Calculated properties

Formula, Space group, Method, Computed band-gap energy [eV], experiment
defect pyrochlore potassium tantalum oxide, -, DD-r²SCANH with spin-orbit coupling, 5.89, band gap 4.6 eV (powder)
Y₂PH₃, P3̄m1, r²SCANh, 1.15, -
Cr₅S₇Cl, R3m, DFT (PBE), 0.32, -
RbSb, P212121, an optimally tuned hybrid with spin-orbit coupling, 1.40, band gap 0.88 eV